Simulation summary

Ga7PAs2Sb4 (Cm), S dopant on an As site (site 2 of 2), 1 in every 6 substituted by r2SCAN+SOC (remark: doubtful: it includes the strain energy of another functional's geometry) -> substitution energy E_sub 0.24 eV
scandium copper zirconium selenide (ScCuZrSe4) (Imma), Cd dopant on a Sc site, 1 in every 4 substituted by r2SCAN -> substitution energy E_sub 4.13 eV
β-Ge3N4, Cu dopant on a Ge site, 1 in every 18 substituted by HSE06 -> substitution energy E_sub 5.62 eV
palladium selenide (PdSe2) (P21/c), Pt dopant on a Pd site, 1 in every 12 substituted by LDA (remark: doubtful: it includes the strain energy of another functional's geometry) -> substitution energy E_sub 0.26 eV
chalcopyrite AgGaSe2, In dopant on a Ga site, 1 in every 8 substituted by PET-OMat-S+D3(BJ) (machine-learned potential) -> substitution energy E_sub 0.21 eV
MgSn3 intermetallic (I4/mmm), Bi dopant on a Sn site (site 2 of 2), 1 in every 24 substituted by r2SCAN -> substitution energy E_sub 0.10 eV
In5AlP4As2 (Pm), Hg dopant on an Al site, 1 in every 4 substituted by r2SCAN+rVV10 -> substitution energy E_sub 2.29 eV
Ga3Al5As6Sb2 (Cm), Sn dopant on a Sb site (next to 3 Al and 1 Ga), 1 in every 6 substituted by PBEsol -> substitution energy E_sub 0.90 eV
Zr3AgZn2 intermetallic (P4/mmm), Hf dopant on a Zr site (13-fold site), 1 in every 12 substituted by HSE06 (remark: doubtful: it relaxed to a cell whose proportions differ from the given one's by over 8%) -> substitution energy E_sub 0.20 eV
niobium sulfide (NbS) (P3m1), In dopant on a Nb site, 1 in every 18 substituted by HSE06 -> substitution energy E_sub 3.44 eV
indium gallium aluminum antimonide (In2Ga3Al3Sb8) (P1), Te dopant on a Sb site (site 6 of 8), 1 in every 16 substituted by LDA (remark: doubtful: it includes the strain energy of another functional's geometry) -> substitution energy E_sub 0.13 eV
BaPt4B4 (I4/m), Ga substituting for B, 1 in 12 by HSE06 -> substitution energy E_sub 0.12 eV
alpha-La2W2O9, Eu dopant on a La site (site 1 of 2), 1 in every 4 substituted by PBEsol -> substitution energy E_sub 2.05 eV
CaCo2Si2N (I4/mmm), B dopant on a N site, 1 in every 5 substituted by optPBE-vdW (remark: doubtful: it includes the strain energy of another functional's geometry) -> substitution energy E_sub 3.11 eV
HP3-SiS2, Mn dopant on a Si site, 1 in every 8 substituted by BLYP (remark: doubtful: it includes the strain energy of another functional's geometry) -> substitution energy E_sub 1.12 eV
lanthanum zinc germanide (La2ZnGe) (Fm-3m), Gd dopant on a La site, 1 in every 16 substituted by PBEsol -> substitution energy E_sub -0.01 eV
Sr3Mg2In9 intermetallic (C2/m), Ag dopant on an In site (8-fold site), 1 in every 18 substituted by rev-vdW-DF2 (remark: doubtful: it includes the strain energy of another functional's geometry) -> substitution energy E_sub -0.10 eV
zinc molybdenum oxide (Zn2Mo3O8) (P63mc), W dopant on a Zn site (4-fold site), 1 in every 4 substituted by HSE06 (remark: doubtful: it includes the strain energy of another functional's geometry) -> substitution energy E_sub 2.72 eV
α-P3N5 (C2/c), O dopant on a N site (site 2 of 3), 1 in every 20 substituted by r2SCAN -> substitution energy E_sub -0.07 eV
hafnium nitride (Hf3N) (R-3c), Ti dopant on a Hf site, 1 in every 24 substituted by PBEsol -> substitution energy E_sub 0.12 eV
titanium aluminum nitride (Ti2AlN) (P63/mmc), Na dopant on a Ti site, 1 in every 16 substituted by r2SCAN -> substitution energy E_sub 3.38 eV
InGa4BP6 (P3m1), Sn substituting for P (site 5 of 6), 1 in 24 by r2SCAN (remark: doubtful) -> substitution energy E_sub 2.53 eV
zinc indium tin arsenide (ZnIn2SnAs4) (I-42m), Au dopant on a Zn site, 1 in every 4 substituted by LDA (remark: doubtful: it includes the strain energy of another functional's geometry) -> substitution energy E_sub 0.97 eV
hafnium zirconium carbide (HfZrC) (P3m1), O dopant on a C site, 1 in every 9 substituted by OFR2 -> substitution energy E_sub -3.30 eV
Mg2ZrPt9 intermetallic (P4/mmm), Zn dopant on a Pt site (site 1 of 4), 1 in every 18 substituted by r2SCAN -> substitution energy E_sub 0.24 eV
Ag3SiTe4 (I-42m), I dopant on a Te site, 1 in every 16 substituted by PET-OMat-S (machine-learned potential) -> substitution energy E_sub -0.34 eV
lead selenide (PbSe2) (I4/mcm), Bi dopant on a Se site, 1 in every 16 substituted by r2SCAN -> substitution energy E_sub 1.14 eV
scandium nickel gallium germanide (Sc3NiGa3Ge2) (P31m), Si dopant on a Ge site, 1 in every 6 substituted by r2SCAN+rVV10 -> substitution energy E_sub 0.07 eV
Mn7Fe9 intermetallic (Pm-3m), Mo dopant on a Fe site (next to 8 Fe), 1 in every 18 substituted by PBEsol -> substitution energy E_sub 0.07 eV
Ba2Pt6BGe (R-3m), S dopant on a B site, 1 in every 4 substituted by r2SCAN -> substitution energy E_sub 0.32 eV
strontium calcium selenide (Sr3CaSe4) (Pm-3m), Ag dopant on a Sr site, 1 in every 12 substituted by r2SCAN+D3(BJ) (remark: doubtful: it includes the strain energy of another functional's geometry) -> substitution energy E_sub 5.92 eV
LaPtBN (P4/nmm), Zr substituting for La, 1 in 8 by TM (remark: doubtful: it includes the strain energy of another functional's geometry) -> substitution energy E_sub 1.22 eV